{"formula": "ordered GaTe₀.₂₅Se₀.₇₅", "sg": "P2/m", "case": "biaxially strained by +4.5% in the (001) plane, cell otherwise fixed", "xc": "r2SCAN+D3(BJ)", "strain energy per atom [meV atom⁻¹]": 34.72, "average in-plane stress (σ_xx + σ_yy)/2 (tensile > 0) [GPa]": 4.375}
{"formula": "hexagonal LaCl₃", "case": "(0001) biaxial strain, ε = +3.6%", "xc": "GGA-PBE", "strain energy per atom [meV atom⁻¹]": 6.072, "average in-plane stress (σ_xx + σ_yy)/2 (tensile > 0) [GPa]": 0.983}
{"formula": "PdNi", "sg": "P-3m1", "case": "-3% biaxial strain in the (0001) plane, other dimensions held", "xc": "MEAM (force field)", "strain energy per atom [meV atom⁻¹]": 38.67, "average in-plane stress (σ_xx + σ_yy)/2 (tensile > 0) [GPa]": -17.37}
{"formula": "YCu₄Al₈", "sg": "I4/mmm", "case": "(100) biaxial strain, ε = -1%", "xc": "SevenNet-l3i5 (machine-learned potential)", "strain energy per atom [meV atom⁻¹]": 1.611, "average in-plane stress (σ_xx + σ_yy)/2 (tensile > 0) [GPa]": -1.714}
{"formula": "Sn₂Pb₃Si₃", "sg": "R3m", "case": "biaxially strained by +2% in the (0001) plane, cell otherwise fixed", "xc": "PET-MAD-S 1.6 (machine-learned potential)", "strain energy per atom [meV atom⁻¹]": 8.368, "average in-plane stress (σ_xx + σ_yy)/2 (tensile > 0) [GPa]": 2.034}
{"formula": "8H-SiC", "case": "(0001) biaxial strain, ε = +3%", "xc": "GFN1-xTB (tight binding)", "strain energy per atom [meV atom⁻¹]": 29.44, "average in-plane stress (σ_xx + σ_yy)/2 (tensile > 0) [GPa]": 13.25}
{"formula": "cubic SrTiO₃", "sg": "Pm3̄m", "case": "biaxially strained by +1.5% in the (001) plane, cell otherwise fixed", "xc": "r2SCAN meta-GGA", "strain energy per atom [meV atom⁻¹]": 7.088, "average in-plane stress (σ_xx + σ_yy)/2 (tensile > 0) [GPa]": 6.298}
{"formula": "Al2PAs", "sg": "Cm", "case": "+0.5% uniaxial strain along [100]", "xc": "GFN1-xTB (tight binding)", "strain energy per atom [meV atom⁻¹]": 0.175, "uniaxial stress σ (positive in tension) [GPa]": 0.531}
{"formula": "SrCuSb", "sg": "P6₃/mmc", "case": "uniaxially strained by +2% along [0001], zero transverse strain", "xc": "GGA-PBE", "strain energy per atom [meV atom⁻¹]": 1.980, "uniaxial stress σ (positive in tension) [GPa]": 1.212}
{"formula": "ordered Zr₀.₅Hf₀.₅O₂", "sg": "P4̄m2", "case": "(001) biaxial strain, ε = -2%", "xc": "AM05", "strain energy per atom [meV atom⁻¹]": 16.89, "average in-plane stress (σ_xx + σ_yy)/2 (tensile > 0) [GPa]": -12.27}
{"formula": "Ga4AlPAs4", "sg": "R3m", "case": "-1% biaxial strain in the (0001) plane", "xc": "SevenNet-0+D3(BJ) (machine-learned potential)", "strain energy per atom [meV atom⁻¹]": 1.761, "average in-plane stress (σ_xx + σ_yy)/2 (tensile > 0) [GPa]": -1.268}
{"formula": "LuScTa2O8", "sg": "P2", "case": "-0.75% biaxial strain in the (001) plane", "xc": "GGA-PBE", "strain energy per atom [meV atom⁻¹]": 1.164, "average in-plane stress (σ_xx + σ_yy)/2 (tensile > 0) [GPa]": -2.130}